First-principles data

a free-standing (100) film of 7 cation layers cut from rock salt (Fm-3m) MgO, 3×3 cell, bare, doped with 1 Ba for Mg per 79 Å² cell, dopants in the middle layers | r2SCAN+rVV10 (remark: not checked against measurements) | ECN_av(Ba): 6.0 | average Ba–ligand distance in the first coordination shell: 2.369 Å | average Bader effective charge of Ba: 1.33 e | average change in the vectors between bonded atoms far from any dopant: 0.02 Å